DFT results

Within r2SCAN+SOC, the (010) surface of Hg3S2Se [Cm] (19.0 Å film) (remark: doubtful: it includes the strain energy of another functional's geometry) is found to have a surface energy γ of 0.20 J/m².
The (11-20) surface of W2CO [P3m1] (5.9 Å film) was studied in DFT-PBE (remark: doubtful: it includes the strain energy of another functional's geometry), where its surface energy γ equals 1.03 J/m².
wurtzite zinc sulfide(11-20) surface (d_slab = 5.8 Å) was studied in DFT-PBE, where its surface energy γ equals 0.39 J/m².
Within AM05, ordered Na0.5Li0.5Ga4(010) surface [C2/m, #12] (d_slab = 8.4 Å) (remark: doubtful: it includes the strain energy of another functional's geometry) is found to have a surface energy γ of 0.64 J/m².
CSi3(11-20) surface [P3m1, #156] (d_slab = 5.1 Å) was studied in r2SCAN+D4 (remark: doubtful: it includes the strain energy of another functional's geometry), where its surface energy γ equals 1.21 J/m².
AgCo3(100) surface [Pmmn, #59] (d_slab = 6.2 Å) was studied in DFT-PBEsol, where its surface energy γ equals 1.89 J/m².
Within DFT-PBEsol, alpha-molybdenum disilicide(001) surface [I4/mmm, #139] (d_slab = 11.7 Å) is found to have a surface energy γ of 2.63 J/m².
Within DFT-PBE, the (110) surface of Fe2CoNi [Pmmm] (6.2 Å film) is found to have a surface energy γ of 2.09 J/m².
BiCuOTe(100) surface [P4/nmm, #129] (d_slab = 8.0 Å) was studied in PET-OMAD-S (machine-learned potential), where its surface energy γ equals 0.40 J/m².
Within DFT-PBEsol, GaP6Sb(11-20) surface [R3m, #160] (d_slab = 10.9 Å) is found to have a surface energy γ of 0.45 J/m².
Within PW91, tetragonal rutile tin dioxide(100) surface (d_slab = 4.8 Å) is found to have a surface energy γ of 1.09 J/m².
chalcopyrite cadmium germanium arsenide(110) surface (d_slab = 16.8 Å) was studied in DFT (LDA), where its surface energy γ equals 0.69 J/m².